Calculated properties

compound & symmetry & system & theory & result \\
\hline
VSnS4 & P2/m & sheet, 1 layer & PBE+D3(BJ) & net magnetization 0.13 μ_B/atom \\
rhombohedral ordered HfNCl$_{0.5}$Br$_{0.5}$ & R3m & - & LDA & incompressibility 63 GPa \\